crystal  symmetry  system  functional  remark  total net spin on gallium atoms [electrons]  total net spin on indium atoms [electrons]  total net spin on oxygen atoms [electrons]  total net spin on zinc atoms [electrons]
InGaZnO4  P2/m  vacancy on the gallium sublattice (V_Ga), Ga/Zn row ordering, 0 charge state, spin-1/2, near-C1 symmetry  PBEsol on HSE06 geometries  the state is in doubt  0.00  0.01  0.96  0.03